Simulation summary

[r2SCAN meta-GGA] Ba2CaCu2 in P4/mbm: Ba 5p PDOS per atom integrated over occupied states = 6.0, occupied Ba 5p band center relative to the Fermi level = -14.19 eV, Cu 3d PDOS per atom integrated over occupied states = 9.9, occupied Cu 3d band center relative to the Fermi level = -2.82 eV
[r2SCAN meta-GGA] Sc9Zr4Al11 in Cmmm: average volume per atom = 19.8 Å³/atom